Calculated properties

DFT-r2SCAN run on amorphous In-Zn mixed oxide with a molar In-to-Zn ratio of 2:1, Zn atom (bonded to 4 O; 3.79 Å from the defect) at an O vacancy holding two H (charge 0; as two H on metals; the missing O was bonded to 4 In; nearest metals In at 2.1 Å, In at 2.2 Å, In at 2.7 Å, In at 3.0 Å and In at 3.5 Å) (remark: not checked against measurements; a learned potential made the glass; the structure isn't a minimum in HSE06; with the core hole its sign may differ) finished: initial-state Zn 1s binding-energy shift (relative to its element's mean in the defect-free film) = -0.43 eV, initial-state Zn 1s binding-energy shift (relative to the same atom without the defect) = -0.23 eV
DFT-r2SCAN run on amorphous mixed oxide of indium, gallium and zinc in the atomic proportions 2:1:2, Zn atom (neighbours O at 1.98, 2.02 and 2.08 Å; H at 1.59 Å; nearest metal Ga at 2.78 Å; 1.59 Å from the defect) at an O vacancy holding two H (charge 0; as two H on metals; the missing O was bonded to 2 In, 1 Ga and 1 Zn; nearest metals Zn at 1.9 Å, In at 2.2 Å, Ga at 2.3 Å, In at 2.6 Å and Zn at 3.1 Å) (remark: not checked against measurements; a learned potential made the glass; includes a lasting rearrangement of the glass; with the core hole its sign may differ) finished: initial-state Zn 1s binding-energy shift (relative to its element's mean in the defect-free film) = 1.11 eV, initial-state Zn 1s binding-energy shift (relative to the same atom without the defect) = 0.71 eV